{"compound": "W2MoSnS8", "space_group": "P-6m2", "method": "optB88-vdW", "remark": "doubtful: it includes the strain energy of another functional's geometry", "formation energy [eV per atom]": -0.74}
{"compound": "Y2SiGeO7", "space_group": "Cm", "system": "-2% uniaxial strain along [010]", "method": "HSEsol", "theoretical min. direct gap [eV]": 6.183}
{"compound": "MgZn3O4", "space_group": "P3m1", "system": "-3.6% biaxial strain in the (0001) plane", "method": "DFT-PBEsol", "unit cell dimension a [Å]": 3.134, "unit cell dimension c [Å]": 10.73, "ρ_calc [g cm⁻³]": 5.173, "mean distance to the closest neighbouring atom [Å]": 1.949, "shortest Mg–neighbor distance in the first coordination shell [Å]": 1.932, "longest Mg bond length in the first coordination shell [Å]": 1.961}
{"compound": "trigonal GeSi5", "space_group": "P3m1", "system": "under uniaxial strain of +2% in the [0001] direction", "method": "DFT (LDA)", "harmonic mean of the directional hole effective masses [mₑ]": 0.185}
{"compound": "hexagonal MoSeTe", "space_group": "P-6m2", "system": "+2.25% isotropic strain within the (0001) plane", "method": "rev-vdW-DF2", "remark": "doubtful: the gap is so narrow that the bands may be inverted", "effective mass of electrons [mₑ]": 0.66}
{"compound": "K2PtC2", "space_group": "P-3m1", "method": "PET-MAD-S 1.6 (machine-learned potential)", "V/N [Å³/atom]": 23.5}
{"compound": "cubic GaP (gallium phosphide)", "space_group": "Fm-3m", "system": "in the InP lattice", "method": "DFT-PBE", "density of states within about 0.2 eV of the Fermi energy [states/eV per atom]": 0.672, "average Fermi velocity [10⁵ m/s]": 7.312}
{"compound": "orthorhombic ordered Sn0.5Ge0.5O2", "space_group": "Cmmm", "system": "under uniaxial strain of +3% in the [001] direction", "method": "DFT-PBE", "energy difference ΔE with respect to the unstrained lattice [meV per atom]": 8.627, "uniaxial stress (tension positive) [GPa]": 8.190}
{"compound": "orthorhombic Na2FeO4 (sodium ferrate)", "space_group": "Cmcm", "system": "-2.4% (001) biaxial strain, out-of-plane dimension fixed", "method": "DFT-HSE06", "magnetic moment [μB/atom]": 0.29}
{"compound": "CoPtPdRu", "space_group": "Pmmm", "method": "DFT-PBEsol", "magnetic moment [μB/atom]": 0.78}
{"compound": "trigonal ordered W0.5Mo0.5S0.5Te1.5", "space_group": "P3m1", "system": "under uniaxial strain of +2.4% in the [1-100] direction", "method": "rVV10", "energy difference ΔE with respect to the unstrained lattice [meV per atom]": 5.269, "uniaxial stress (tension positive) [GPa]": 2.853}
{"compound": "trigonal CuPtSn2", "space_group": "P-3m1", "method": "DFT-PBEsol", "V/N [Å³/atom]": 19.2}
{"compound": "GeSi7C8", "space_group": "P3m1", "system": "-2.25% uniaxial strain along [0001]", "method": "GFN1-xTB (tight binding)", "harmonic mean of the directional hole effective masses [mₑ]": 0.892, "energy difference ΔE with respect to the unstrained lattice [meV per atom]": 7.797, "uniaxial stress (tension positive) [GPa]": -9.787}
{"compound": "hexagonal LaBr3", "space_group": "P63/m", "system": "+2.4% biaxial strain in the (0001) plane", "method": "vdW-DF2", "energy difference ΔE with respect to the unstrained lattice [meV per atom]": 2.891, "direction-averaged in-plane stress σip (positive for tension) [GPa]": 0.538}
{"compound": "Al2PAs", "space_group": "R3m", "system": "+1% uniaxial strain along [0001], other dimensions held", "method": "DFT-PBEsol", "lowest zone-center optical phonon frequency (negative if imaginary) [cm⁻¹]": 87.43, "average electronic part of the relative permittivity": 8.977}
{"compound": "rhombohedral Mg2Pb2S5Sn", "space_group": "R3m", "method": "DFT (LDA)", "remark": "doubtful: the gap is so narrow that the bands may be inverted", "harmonic mean of the directional hole effective masses [mₑ]": 0.252}
{"compound": "tetragonal C3GePb4", "space_group": "P-4m2", "method": "revPBE", "remark": "doubtful: it includes the strain energy of another functional's geometry", "formation energy [eV per atom]": 1.22}
{"compound": "m-zirconia", "system": "+1.6% isotropic strain within the (100) plane", "method": "DFT-PBE", "remark": "doubtful", "harmonic mean of the directional hole effective masses [mₑ]": 4.913}
{"compound": "α-pentatantalum trisilicide", "system": "+0.5% isotropic strain within the (001) plane", "method": "DFT (LDA)", "unit cell dimension a [Å]": 6.510, "unit cell dimension c [Å]": 11.71, "ρ_calc [g cm⁻³]": 13.24, "mean distance to the closest neighbouring atom [Å]": 2.547, "shortest Si–neighbor distance in the first coordination shell [Å]": 2.400, "longest Si bond length in the first coordination shell [Å]": 2.928, "expt.": "unstrained Ta5Si3 (T1, tetragonal, I4/mcm): a = 9.88 Å; unstrained Ta5Si3 (α, I4/mcm): density 13.1 g/cm³"}
{"compound": "AlCo", "space_group": "R-3m", "method": "DFT-PBEsol", "magnetic moment [μB/atom]": 0.29}
{"compound": "rhombohedral CGe4HfSi4", "space_group": "R3m", "system": "under 2.5 GPa pressure", "method": "DFT-r2SCAN", "unit cell dimension a [Å]": 3.528, "unit cell dimension c [Å]": 52.04, "ρ_calc [g cm⁻³]": 5.271, "mean distance to the closest neighbouring atom [Å]": 2.246, "shortest Hf–neighbor distance in the first coordination shell [Å]": 2.698, "longest Hf bond length in the first coordination shell [Å]": 2.821}
{"compound": "hexagonal S4SbV", "space_group": "P-6m2", "method": "DFT (LDA)", "remark": "doubtful: it includes the strain energy of another functional's geometry", "formation energy [eV per atom]": -0.43}
{"compound": "trigonal PtS2Se2Ta", "space_group": "P-3m1", "system": "-1% isotropic strain within the (0001) plane", "method": "PBE+D3(BJ)", "V/N [Å³/atom]": 19.5}
{"compound": "monoclinic BaO6Sn3Sr2", "space_group": "C2", "system": "-2.4% isotropic strain within the (001) plane", "method": "DFT-r2SCAN", "V/N [Å³/atom]": 17.1}